Formula & Space group & Method & E_form [eV per atom] \\
\hline
Ti3B2Si & P63/mmc & PBE & -0.44 \\
Li2CrMn2O7 & #2 & PBE+U & -2.08 \\